Simulation summary

Compound & Symmetry & Case & Theory & Remark & Rigid work of separation (both faces together, unrelaxed) [J/m²] \\
\hline
rhombohedral germanium(II) telluride (GeTe) & #160 & cleavage fracture on (0001) planes, polar rhombohedral structure, cut between atomic planes 2.24 Å apart, with Ge outermost on one side and Te on the other & r2SCAN+rVV10 on r2SCAN geometries & not checked against measurements; may depend on the slab's thickness & 0.843 \\